Computed values

## ordered IrIn₀.₂Al₀.₈ (P4/mmm, tetragonal), (110) facet, 8.4 Å film
r2SCAN results
surface energy σ: 2.10 J/m^2

## HgS₂SeZn₂ (R3m, rhombohedral), (112̄0) facet, 9.8 Å film
vdW-DF3-opt1 results
remark: doubtful: it includes the strain energy of another functional's geometry
surface energy σ: 0.32 J/m^2

## β-tungsten diphosphide, (100) facet, 9.5 Å film
GAM results
remark: doubtful: it includes the strain energy of another functional's geometry
surface energy σ: 2.29 J/m^2

## IrSrTa (P4/nmm, tetragonal), (100) facet, 11.3 Å film
PBEsol results
surface energy σ: 1.51 J/m^2

## AuBiNiSn (P3m1, trigonal), (112̄0) facet, 4.2 Å film
HSE06 results
remark: doubtful: it includes the strain energy of another functional's geometry
surface energy σ: 0.65 J/m^2

## Ag₄Al (I4/m, tetragonal), (110) facet, 9.0 Å film
EAM (force field) results
surface energy σ: 1.13 J/m^2

## PdRhYZn (F4̄3m, cubic), (110) facet, 4.5 Å film
LDA results
remark: doubtful: it includes the strain energy of another functional's geometry
surface energy σ: 1.45 J/m^2

## ordered Mg₀.₂₅Cd₀.₇₅S₀.₂₅Te₀.₇₅ (P3m1, trigonal), (112̄0) facet, 11.1 Å film
r2SCAN+D4+SOC results
remark: doubtful: it includes the strain energy of another functional's geometry
surface energy σ: 0.28 J/m^2